With r2SCAN+rVV10, we obtain for initially clean Mo(100) after adsorption of 10.1 F atoms per nm² (periodic surface cell, 0.79 nm² in area) (remark: from a provisional projection; r2SCAN+rVV10's magnetism here may be an artefact) a mean ICOHP of the intact back bonds to Mo before the modification (surface Mo bonded to 2 F of the added atoms) of -2.18 eV and a mean ICOHP of the intact back bonds to Mo after the modification (surface Mo bonded to 2 F of the added atoms) of -1.75 eV.